Computed values

compound  case  theory  remark  log10 of the net turnover frequency in s⁻¹ at 150 °C, neglecting competing reactions  log10 of the net turnover frequency in s⁻¹ at 250 °C, neglecting competing reactions  log10 of the net turnover frequency in s⁻¹ at 350 °C, neglecting competing reactions  log10 of the net turnover frequency in s⁻¹ at 450 °C, neglecting competing reactions
amorphous SiO₂ surface with an OH density of 4.1 nm⁻²  reaction O-H* + SiMe2(nOct)(NMe2) → O-SiMe2(nOct)* + HNMe2 (SiMe2(nOct)(NMe2) = (dimethylamino)dimethyl(octyl)silane), 2.90 nm² slab cell, gas phase at 10 Pa  transition-state theory on HSE06-D3(BJ)//r2SCAN+rVV10  r2SCAN+rVV10 missed its lab check on sticking probabilities; a lower path may exist; crowded by its periodic images; no saddle was found; one patch of a glass that a learned potential made; the slab has a lower form  1.6  1.4  0.6  0.1